First-principles data

compound & symmetry & system & functional & remark & result \\
\hline
zinc-blende ZnS & - & Re-on-Zn substitution, 1 in 16 & GGA-PBEsol & - & net spin magnetisation per cell 1 μB; max. atomic spin moment m$_{s}$ 0.459 μB \\
CuMoO4-III & P-1 & - & TM & not the ground state & magnetic moment 0.17 μB/atom \\
(110) KBaHgSb surface & F-43m & 8.7 Å film & GGA-PBEsol & - & theoretical band gap 0.55 eV \\
ordered Si$_{0.5}$Ge$_{0.5}$ & Amm2 & neutral vacant Ge site (next to 1 Ge and 3 Si), under +1.5% of biaxial strain in the (10-10) plane, 32-atom cell, Ge-rich & PET-OMat-S (machine-learned potential) & doubtful: the cell, or its vacuum, may be too small for this result & E$_{f}$ 3.04 eV \\
RhClI$_{2}$ & - & two-dimensional structure & DFT-LDA & - & electron affinity χ 4.48 eV \\
TiCoSn & P6$_{3}$/mmc & neutral vacant Co site, 36-atom cell, from the pure elements & GGA-PBEsol & - & E$_{f}$ 0.37 eV \\
InGa3Sb4 & R3m & neutral Ga vacancy (site 6 of 6), 48-atom cell, from the pure elements & MACE-MPA-0 (machine-learned potential) & - & E$_{f}$ 1.40 eV \\
Sc$_{4}$Ni$_{4}$GaSi$_{3}$ & P2/m & - & HSE & - & E$_{form}$ -0.74 eV per atom \\
(11-20) SrZnSi surface & P6$_{3}$/mmc & 6.4 Å film & HSE & doubtful & theoretical band gap 0.20 eV \\
CaRuAsF & P4/nmm & - & vdW-DF & doubtful: it includes the strain energy of another functional's geometry & E$_{form}$ -1.93 eV per atom \\
ordered Ta$_{0.5}$Nb$_{0.5}$W$_{3}$ & Cmmm & neutral vacant Nb site, 32-atom cell, from the pure elements & vdW-DF3-opt2 & doubtful: it includes the strain energy of another functional's geometry & E$_{f}$ 4.60 eV \\
(101) BaAlGeF surface & P4/nmm & 7.7 Å film & r2SCAN+SOC & doubtful: it includes the strain energy of another functional's geometry & γ$_{surf}$ 0.71 J/m2 \\
Ir2Sb2TeS & P21 & - & TASK & - & electron effective mass m* 0.46 m0 \\
Cs$_{4}$AsI & R-3m & neutral vacant As site, 24-atom cell & r2SCAN+rVV10 & - & theoretical largest gap near E$_{F}$ 0.310 eV; theoretical highest occupied to lowest unoccupied eigenvalue gap 0.000 eV \\
Pd5AgSn3 & P63/mcm & (10-10) surface, 13.7 Å film & r2SCAN+rVV10 & - & workfunction 4.78 eV \\
Ca$_{2}$AgGa$_{5}$ & Cmcm & - & r²SCAN & - & atomic volume 20.5 Å3/atom \\